* Mn segregated to a substitutional site at the Σ5 (310)[001] STGB in fcc Cu, one Mn atom per 0.20 nm² of boundary, pulled along its normal at 0 K with the lateral lattice held, 40-site bicrystal 3.6 Å across at its narrowest with boundaries 12 Å apart, strain counted from the clean bicrystal's length, tension positive: DFT-PBEsol σn at ε = 0% -0.2 GPa, σn at ε = 3% 5.2 GPa, σn at ε = 6% 9.5 GPa, σn at ε = 9% 13.2 GPa, σn at ε = 12% 16.4 GPa, σn at ε = 15% 18.8 GPa